Calculated properties

Calculations on KCuPd2F8 (P-1) with r2SCAN yield a formation energy from the elements of -1.77 eV atom⁻¹.
Calculations on tetragonal Zr₆ZnIn (P4/mmm) with r2SCAN yield a formation energy from the elements of -0.21 eV atom⁻¹.
With r2SCAN+rVV10, we obtain for orthorhombic Sr₈As₂P₃ (Cmmm) a formation energy from the elements of -1.19 eV atom⁻¹.
With r2SCAN, we obtain for orthorhombic HoMnB₄ (Pbam) a formation energy from the elements of -0.69 eV atom⁻¹.
With r2SCAN, we obtain for Y3Rh4Ge13 (Pm-3n) a formation energy from the elements of -0.52 eV atom⁻¹.
Experimentally, KC8 (Fddd) has a formation enthalpy of -32.5 kJ/mol (from graphite and excess metal). With r2SCAN, we obtain for orthorhombic potassium graphitide (Fddd) a formation energy from the elements of -0.05 eV atom⁻¹.
Calculations on RaCuAs (P63/mmc) with r2SCAN+rVV10 yield a formation energy from the elements of -0.78 eV atom⁻¹.
With r2SCAN, we obtain for orthorhombic ordered CeGa₀.₅Al₂.₅ (Amm2) a formation energy from the elements of -0.48 eV atom⁻¹.
Calculations on orthorhombic Y₃Mn₂Ga₉ (Immm) with r2SCAN yield a formation energy from the elements of -0.55 eV atom⁻¹.
Calculations on orthorhombic Fr₂Li₂HfPo₄ (C222) with r2SCAN+rVV10 yield a formation energy from the elements of -0.97 eV atom⁻¹.
Calculations on tetragonal Na₂HgGeS₄ (I-4) with r2SCAN+rVV10 yield a formation energy from the elements of -0.78 eV atom⁻¹.
Calculations on monoclinic MgSbS₂Cl (C2/m) with r2SCAN+rVV10 yield a formation energy from the elements of -1.18 eV atom⁻¹.
With r2SCAN+rVV10, we obtain for SrAg2SnBr6 (R-3) a formation energy from the elements of -1.10 eV atom⁻¹.
With r2SCAN, we obtain for tetragonal Hf₄AgIn₃ (I4/mmm) a formation energy from the elements of -0.18 eV atom⁻¹.
With r2SCAN, we obtain for hexagonal ErMn₆Sn₆ (P6/mmm) a formation energy from the elements of -0.18 eV atom⁻¹.
Calculations on orthorhombic Ba₂NiSb₂ (Ibam) with r2SCAN+rVV10 yield a formation energy from the elements of -0.87 eV atom⁻¹.